DFT results

| crystal | space group | case | functional | remark | result |
|---|---|---|---|---|---|
| Tm3O3ICl2 | C2/m, No. 12 | - | GGA-PBE | 4f moments left out | magnetization M 0.00 μ_B/atom |
| ThMgAl intermetallic | P-62m, No. 189 | - | r²SCAN | - | cell volume per atom 25.0 Å3/atom |
| lanthanum copper oxide (La2Cu2O5) | Pbam, No. 55 | - | GGA-PBE | - | magnetization M 0.00 μ_B/atom |
| lithium palladium bromide (Li6PdBr8) | Immm, No. 71 | - | r²SCAN | - | calculated minimum direct band gap 1.32 eV |
| Sr2FeRuO6 | P-1 | - | r²SCAN | - | calculated minimum direct band gap 0.52 eV |
| cesium chromium oxide (Cs9Cr7O24) | R3, No. 146 | - | r2SCAN+U | - | calculated density 3.75 g cm⁻³; decomposition energy (negative if stable) 19 meV atom⁻¹ |
| Hf3P | I-4 | - | r²SCAN | - | formation energy from the elements -0.85 eV/atom |
| yttrium rhodium aluminum boride (Y5Rh9Al2B2) | R-3m, No. 166 | - | r²SCAN | - | calculated density 8.24 g cm⁻³; decomposition energy (negative if stable) -3 meV atom⁻¹; cohesive energy (E_coh) 5.87 eV/atom; Fermi-level density of states 0.29 per eV per atom |
| potassium sodium vanadium oxide (KNa2VO4) | Ama2, No. 40 | - | r²SCAN | - | magnetization M 0.00 μ_B/atom |
| cubic MnSrO3 | - | start: r²SCAN | DFT (r2SCAN) | - | energy gap Eg of the r²SCAN calculation used as input to G₀W₀ 0.91 eV |
| beta-Mn2GeO4 | - | - | r2SCAN+U | - | calculated minimum direct band gap 1.07 eV |
| K2ZnBi2 intermetallic | Ibam, No. 72 | - | r2SCAN+rVV10 | - | calculated density 4.53 g cm⁻³; decomposition energy (negative if stable) 192 meV atom⁻¹; cohesive energy (E_coh) 1.94 eV/atom |